Calculated properties

Crystal & Space group & Method & ΔH$_f$ [eV/atom] \\
\hline
Ta2Rh2In & I4/mmm & GGA-PBEsol & -0.41 \\